Calculated properties

We ran r2SCAN on V_Mg^× in Mg9PdSi10P20 (P1) (magnesium chemical potential at its upper limit) and found that its E_f is 3.96 eV.
When ThAl4C4 (P-3m1) is calculated with HSE06, the theoretical lowest direct bandgap is 0.97 eV and the theoretical fundamental gap including spin–orbit effects is 0.33 eV.